| compound | space group | theory | lowest zone-center optical phonon frequency (negative if imaginary) [cm-1] |
|---|---|---|---|
| YAgS$_2$ | No. 12 | PET-OMAD-S (machine-learned potential) | 55.58 |
| Sb$_4$GaP$_3$As$_2$ | No. 8 | PET-MAD-S 1.6 (machine-learned potential) | 28.37 |